Calculated properties

We ran r²SCAN ΔSCF on r²SCAN+rVV10 geometries on a surface Hf atom (bonded to 5 O, and to O of the adsorbate; 0.8 Å below the adsorbate-free surface's top heavy atom; one of 2 alike) beside intact adsorbed Si(OEt)4 on bare monoclinic HfO2(001) (coverage 0.95 per nm²) (remark: its lab check passed, but had no case like this; the surface is metastable, as it has a lower form; partly dissociated, with a bond stretched by over 18%; at best metastable, as a reacted form is lower; less sure for a transition metal in a compound) and found that its EB(Hf 4f7/2) − EB(substrate Hf 4f7/2) is 0.02 eV, its initial-state term of ΔEB(Hf 4f7/2) relative to the substrate line is -0.13 eV and its Hf 4f7/2 final-state shift vs. the substrate line is 0.15 eV.